Calculated properties

Calculations on a substitutional nickel impurity at the Σ5 (210)[001] symmetric tilt grain boundary in face-centered cubic copper (0.14 nm² of GB area per Ni atom, stretched perpendicular to the GB plane at 0 K, in-plane lattice parameters fixed, bicrystal of 30 sites, 3.6 Å minimum width, GBs 12 Å apart, strain measured from the undoped bicrystal length, tension taken as positive) with PBEsol (remark: the boundary hardly binds this guest, so it's unlikely to reach this coverage) yield a normal stress (at 0% strain) of 1.4 GPa, a normal stress (at 3% strain) of 6.8 GPa, a normal stress (at 6% strain) of 11.2 GPa, a normal stress (at 9% strain) of 14.5 GPa, a normal stress (at 12% strain) of 17.0 GPa and a normal stress (at 15% strain) of 18.9 GPa.